DFT results

* chalcopyrite CuBS$_{2}$, biaxial ε$_{∥}$ = +2.25%, (100) plane: r²SCAN softest optical mode frequency at q = 0 (negative if unstable) 101.0 cm-1, ε$_{∞}$ (isotropic average) 7.795, isotropically averaged refractive index n(λ → ∞) 2.792